When hexagonal Al₆Be₂Os₃Sc (112̄1) (space group P6/mmm, no. 191) is calculated with r2SCAN, the surface energy γ is 1.94 J/m2.